Calculated properties

- B2 cobalt monosilicide: PBEsol (remark: doubtful: the cell is unstable against strain in DFT) elastic constant C11 192.3 GPa, elastic constant C12 240.6 GPa, elastic constant C44 76.47 GPa